Compound  Space group  Functional  Refraction index  Birefringence magnitude
ZrCs2As2O6  No. 164  r2SCAN, of the electrons alone, at long wavelengths  1.869  0.199